Computed values

Compound; System; Method; Remark; Log10 of an upper bound on the rate constant in s⁻¹ (300 °C, in 100 Pa of N2)
gas-phase reaction CH3C(O)CHCO → CH3C(CH)O + CO; -; a collision-limit estimate on ωB97M(2)//PBE0-D3(BJ) with Lindemann falloff; "not checked against measurements; a ground state's spin is unsure; the products need a change of spin"; -10.4
gas-phase reaction Ir(Me-amd)(CO)2 → Ir(Me-amd)(CO) + CO; Me-amd: N,N'-dimethylacetamidinate; a collision-limit estimate on CCSD(T)//PBE0-D3(BJ) with Lindemann falloff; not checked against measurements; -6.5